Computed values

ZnMn2Te4 (space group Fd-3m), +0.75% biaxial strain in the (111) plane
functional: GGA-PBE
mean density of states in a window of roughly ±0.4 eV centred on EF: 0.471 states/eV per atom
spin polarisation near the Fermi level: 45.25 %
largest local spin magnetic moment μ_spin: 3.701 μ_B
strain energy: 0.576 meV per atom
mean in-plane stress (negative in compression): 0.612 GPa

LiCrNbO4 (space group P4322)
functional: r²SCAN
mean density of states in a window of roughly ±0.4 eV centred on EF: 0.196 states/eV per atom
spin polarisation near the Fermi level: 66.17 %
largest local spin magnetic moment μ_spin: 2.675 μ_B

BiAsS₂ (space group P3m1), at the lattice parameters of BiAsSe₂
functional: PBE+D3
mean density of states in a window of roughly ±0.4 eV centred on EF: 0.131 states/eV per atom

Ni₂FeMn (space group Pmmm), (001) biaxial strain, ε = -2%
functional: LDA (VWN)
mean density of states in a window of roughly ±0.4 eV centred on EF: 1.088 states/eV per atom
largest local spin magnetic moment μ_spin: 2.512 μ_B